Simulation summary

Calculations on a Sb substitutional on Pb (Sb$_{Pb}$) (site 4 of 5) in SnPb$_{5}$SSe$_{5}$ (P1) (1 in every 15 substituted) with LDA yield a theoretical energy gap between occupied and unoccupied states of 0.000 eV.